Simulation summary

CsLiMoS4 (F-43m) by PBEsol → calculated lowest direct band-gap energy E_dir 1.745 eV
K2NiF6 (Fm-3m) by PW91 (remark: doubtful) → direction-averaged hole mass mh (harmonic mean) 8.409 m0